| Formula | Symmetry | System | Functional | Remark | Result | measured |
|---|---|---|---|---|---|---|
| TiCrC | R3m | on the lattice of TiTaC | DFT-PBEsol | - | mean density of states in a window of roughly ±0.2 eV centred on EF 0.996 states/eV per atom; average vF 2.120 10⁵ m/s; electron spin polarization in an energy window around EF -0.97 %; maximum local spin moment 1.319 μ_B; unscreened plasma energy averaged over polarisation directions 3.347 eV; basal-plane Drude plasma energy ħω_p 3.552 eV | - |
| tetragonal iron(II) fluoride | #136 | under uniaxial strain of -1% in the [110] direction | DFT (LDA) | not the ground state | mean density of states in a window of roughly ±0.2 eV centred on EF 0.632 states/eV per atom; electron spin polarization in an energy window around EF -100 %; maximum local spin moment 3.795 μ_B | unstrained FeF2 (P42/mnm): ordered moment = 4 μB (for Fe, 23 K) |
| rhombohedral ordered Sn0.125Si0.375Ge0.5 | #160 | -1.2% isotropic strain within the (10-10) plane | DFT-PBEsol | - | mean density of states in a window of roughly ±0.2 eV centred on EF 0.048 states/eV per atom; energy difference ΔE with respect to the unstrained lattice 3.200 meV per atom; average in-plane stress (tensile positive) -1.843 GPa | - |
| B2 MgAu | - | - | PW91 | - | mean density of states in a window of roughly ±0.2 eV centred on EF 0.280 states/eV per atom; average vF 13.48 10⁵ m/s | - |